- isolated Cu adatom on Cu(111) with 0.25 ML of Pd substituted into the surface layer: transition-state theory on r2SCAN+rVV10 (remark: not checked against measurements; the added element's arrangement is assumed) hop frequency per pathway in the easiest direction at 25 °C 1.4e+09 s⁻¹, hop frequency per pathway in the easiest direction at 100 °C 6e+09 s⁻¹, hop frequency per pathway in the easiest direction at 250 °C 3.1e+10 s⁻¹, hop frequency per pathway in the easiest direction at 400 °C 7.8e+10 s⁻¹